| formula | case | method | remark | result |
|---|---|---|---|---|
| HfO₂-covered GaN(0001) | O atom (bonded to 3 Hf at 2.05 to 2.14 Å; 3.0 Å from the defect's centre; 1.5 Å into the amorphous HfO2 from the interface at the N face (000-1) of GaN) at an N dangling bond (backed by three Ga) (charge -1; 1.1 Å into the GaN from the interface at the N face (000-1) of GaN) in a stack | PBEsol ΔSCF on HSE06 geometries | atoms' shifts narrowly missed their lab check; one small model of the interface | core-level O 1s binding-energy shift (relative to the same atom without the defect) -0.17 eV; initial-state part of the O 1s shift (relative to the same atom without the defect) -0.16 eV; final-state (screening) part of the O 1s shift (relative to the same atom without the defect) -0.01 eV |
| amorphous indium zinc oxide with an atomic In:Zn ratio of 2:1 | O atom (neighbours Zn at 2.02 Å (which has 3 O), In at 2.16 Å (5 O), In at 2.20 Å (6 O), In at 2.24 Å (6 O); 3.2 Å from the defect) at interstitial H (charge -1; as H on metal; nearest metals Zn at 1.6 Å, Zn at 1.7 Å, In at 2.9 Å, In at 3.3 Å and Zn at 3.6 Å) | r2SCAN ΔSCF | not checked against measurements; a learned potential made the glass; usually not the lowest form at this charge; includes a lasting rearrangement of the glass; without the cell's charged background, about 0.2 eV higher per unit of positive charge | core-level O 1s binding-energy shift (relative to its element's mean in the defect-free film) 0.28 eV |